Computed values

## C₁₀H₈F₂O₂ in P1, no. 1
r²SCAN + SOC results
hole-band spin splitting: 0.00 meV
spin-orbit-induced spin splitting in the conduction band: 0.00 meV

## BaTiNb2O8 in C2/m
r²SCAN + SOC results
hole-band spin splitting: 0.00 meV
valence-band spin-splitting coefficient α: 0.00 eV Å
spin-orbit-induced spin splitting in the conduction band: 0.00 meV
SOC-induced spin-splitting parameter α (conduction band): 0.00 eV Å

## C₁₄H₁₂Cl₂N₂O₂Os in C2/c, no. 15
r²SCAN + SOC results
hole-band spin splitting: 0.00 meV
valence-band spin-splitting coefficient α: 0.00 eV Å
spin-orbit-induced spin splitting in the conduction band: 0.00 meV
SOC-induced spin-splitting parameter α (conduction band): 0.00 eV Å

## B₅F₃O₇Sn in Cmc2₁, no. 36
r²SCAN + SOC results
hole-band spin splitting: 1 meV
spin-orbit-induced spin splitting in the conduction band: 27 meV

## C₁₁H₁₁FO₂ in P2₁, no. 4
r²SCAN + SOC results
hole-band spin splitting: 0.00 meV
spin-orbit-induced spin splitting in the conduction band: 0.00 meV

## KLuS₂ (potassium lutetium sulfide) in P6₃/mmc, no. 194
r²SCAN + SOC results
hole-band spin splitting: 0.00 meV
valence-band spin-splitting coefficient α: 0.00 eV Å
spin-orbit-induced spin splitting in the conduction band: 0.00 meV
SOC-induced spin-splitting parameter α (conduction band): 0.00 eV Å

## Ba₂GaGeN in P2₁/m, no. 11
r²SCAN + SOC results
hole-band spin splitting: 0.00 meV
valence-band spin-splitting coefficient α: 0.00 eV Å
spin-orbit-induced spin splitting in the conduction band: 0.00 meV
SOC-induced spin-splitting parameter α (conduction band): 0.00 eV Å

## La(OH)2Cl in Pnma
r²SCAN + SOC results
hole-band spin splitting: 0.00 meV
valence-band spin-splitting coefficient α: 0.00 eV Å
spin-orbit-induced spin splitting in the conduction band: 0.00 meV
SOC-induced spin-splitting parameter α (conduction band): 0.00 eV Å

## Br₆Hg₂Sr in C2/m, no. 12
r²SCAN + SOC results
hole-band spin splitting: 0.00 meV
valence-band spin-splitting coefficient α: 0.00 eV Å
spin-orbit-induced spin splitting in the conduction band: 0.00 meV
SOC-induced spin-splitting parameter α (conduction band): 0.00 eV Å

## Br₂FY in Immm, no. 71
r²SCAN + SOC results
hole-band spin splitting: 0.00 meV
valence-band spin-splitting coefficient α: 0.00 eV Å
spin-orbit-induced spin splitting in the conduction band: 0.00 meV
SOC-induced spin-splitting parameter α (conduction band): 0.00 eV Å

## Br₂O₂Pb₄S in C2/m, no. 12
r²SCAN + SOC results
hole-band spin splitting: 0.00 meV
valence-band spin-splitting coefficient α: 0.00 eV Å
spin-orbit-induced spin splitting in the conduction band: 0.00 meV
SOC-induced spin-splitting parameter α (conduction band): 0.00 eV Å

## C₁₆H₁₆BrNO₂ in P1̄, no. 2
r²SCAN + SOC results
hole-band spin splitting: 0.00 meV
valence-band spin-splitting coefficient α: 0.00 eV Å
spin-orbit-induced spin splitting in the conduction band: 0.00 meV
SOC-induced spin-splitting parameter α (conduction band): 0.00 eV Å

## FrGaO₈Se₂ in C2/m, no. 12
r²SCAN + SOC results
hole-band spin splitting: 0.00 meV
valence-band spin-splitting coefficient α: 0.00 eV Å
spin-orbit-induced spin splitting in the conduction band: 0.00 meV
SOC-induced spin-splitting parameter α (conduction band): 0.00 eV Å

## euclase (AlBeHO₅Si)
r²SCAN + SOC results
hole-band spin splitting: 0.00 meV
valence-band spin-splitting coefficient α: 0.00 eV Å
spin-orbit-induced spin splitting in the conduction band: 0.00 meV
SOC-induced spin-splitting parameter α (conduction band): 0.00 eV Å

## Cl₄Hg₃O in P2₁3, no. 198
r²SCAN + SOC results
hole-band spin splitting: 7 meV
valence-band spin-splitting coefficient α: 0.13 eV Å
spin-orbit-induced spin splitting in the conduction band: 0.00 meV

## BiFS in Pnma, no. 62
r²SCAN + SOC results
hole-band spin splitting: 0.00 meV
valence-band spin-splitting coefficient α: 0.00 eV Å
spin-orbit-induced spin splitting in the conduction band: 0.00 meV
SOC-induced spin-splitting parameter α (conduction band): 0.00 eV Å